## KDy$_{2}$CuO$_{4}$ in P6$_{3}$/mmc
r²SCAN+U results
enthalpy of formation: -2.90 eV atom⁻¹

## Ca$_{2}$Ga$_{2}$O$_{5}$ in Pbcm
HSE06 hybrid DFT results
calculated direct gap E$_{g}$^dir: 4.02 eV
ρ: 4.56 g cm⁻³
energy above the lowest-energy combination of other phases: 25 meV/atom

## SiNF$_{7}$ in R3m
HSE06+D3 results
atomic volume: 18.3 Å^3/atom

## MgPt$_{6}$Al in Fm$\bar{3}$m, (211) surface plane
r2SCAN meta-GGA results
surface energy σ: 1.95 J/m2

## HgSe$_{3}$ in C2, temperature: 300
derived from AMSET without the carriers' screening of phonons (r²SCAN's bands fitted to HSE06's, with spin-orbit coupling), and from the phonons' Boltzmann equation (r²SCAN+rVV10) results
n-type zT_max at 600 K with κ$_{lat}$ extrapolated from 300 K: 0.87

## Cs4Te3SeS2 in Pm
DD-r²SCANH with spin-orbit coupling results
DD-r2SCANH minimum direct gap minus fundamental gap: 0.00 eV

## Ta$_{6}$GeSb in Pm$\bar{3}$
r2SCAN meta-GGA results
atomic volume: 17.7 Å^3/atom

## CuBa₂TeO₆ in I4/mmm, #139
r²SCAN+U results
enthalpy of formation: -2.09 eV atom⁻¹

## ScTc$_{2}$ in P6$_{3}$/mmc
linear response in r²SCAN results
electron-phonon interaction constant λ: 1.21

## La$_{6}$Ni$_{6}$P$_{16}$S in I$\bar{4}$3m
r2SCAN meta-GGA results
bulk modulus K: 107 GPa

## KNaSb$_{2}$O$_{6}$ in R$\bar{3}$
r2SCAN meta-GGA results
bulk modulus K: 80 GPa

## AlRhO3 in P63/mmc, temperature: 300
HSE06 hybrid DFT results
phonon thermal conductivity in the direction of highest conductivity at room temperature from HSE06 Boltzmann transport calculations: 133.71 W/(m K)
average isotopically pure lattice thermal conductivity at room temperature (BTE, HSE06): 102.34 W/(m K)
four-phonon scattering rate normalized to the total rate for heat-carrying phonons at room temperature (BTE at the HSE06 level): 1.9 %
thermal-conductivity-weighted median phonon mean free path at room temperature from HSE06 BTE calculations: 110.3 nm
lattice thermal conductivity κ$_{a}$ at room temperature (Boltzmann transport, HSE06 hybrid functional): 133.71 W/(m K)
HSE06 phonon thermal conductivity in the b direction at room temperature from Boltzmann transport theory: 133.71 W/(m K)

## LiCaMgAlS$_{4}$ in Pc
DFT (PBEsol) results
atomic volume: 19.1 Å^3/atom

## Nb$_{6}$InAs in F4$_{1}$32
r²SCAN+rVV10 results
net spin moment: 0.00 Bohr magnetons per atom

## NaFeAlH$_{6}$ in P312, (0001) surface plane, another termination, nonmagnetic calculation
r²SCAN+rVV10 results
remark: may be polar
surface energy σ: 0.95 J/m2

## potassium aurate(III) (KAuO$_{2}$) in Pmmm
r²SCAN, from the elastic constants results
polycrystalline longitudinal sound velocity: 3.59 km s⁻¹
S-wave velocity V$_{S}$ of the polycrystalline aggregate: 1.90 km s⁻¹
θ$_{D}$ from the elastic constants C$_{ij}$: 225 K

## RbSnBi in P6$_{3}$mc, (10$\bar{1}$0) surface plane
r2SCAN meta-GGA results
surface energy σ: 0.35 J/m2

## HgGeS in Cmc21
G0W0 with spin-orbit coupling results
calculated energy band gap: 0.80 eV

## TaVO$_{5}$ in P2$_{1}$/c
r²SCAN+U results
enthalpy of formation: -2.79 eV atom⁻¹

## C11b niobium disilicide in I4/mmm
r2SCAN meta-GGA results
ρ: 5.63 g cm⁻³
energy above the lowest-energy combination of other phases: 116 meV/atom
E$_{coh}$: 5.68 eV atom⁻¹
electronic DOS g(E$_{F}$): 0.28 per eV per atom
experiment: NbSi2 (P6222): density 5.45 g/cm³ (pycnometric, pycnometry)

## Ca$_{2}$FeNbO$_{6}$ in R3
r²SCAN+U results
net spin moment: 0.00 Bohr magnetons per atom

## spinel MnRh$_{2}$O$_{4}$
HSE06 hybrid DFT results
largest local moment: 4.07 μB
net magnetization: 0.00 T
energetic preference for ferromagnetism over the lowest-lying alternative ordering: -10 meV per magnetic atom

## Ag₂NdGe₂ in I4/mmm, #139
r2SCAN meta-GGA results
r2SCAN full-QHA average linear CTE at room temperature: 17.8 10⁻⁶/K
proportion of the positive part of the thermal expansion coefficient α at room temperature cancelled by phonons with Grüneisen parameter γ < 0, from the r2SCAN functional: 0.00 %
E·⟨α$_{L}$⟩² (⟨α$_{L}$⟩ from r2SCAN at room temperature): 31.2 J/(m³ K²)

## LiAl$_{2}$VN$_{4}$ in P2/m
r2SCAN meta-GGA results
calculated energy band gap: 0.00 eV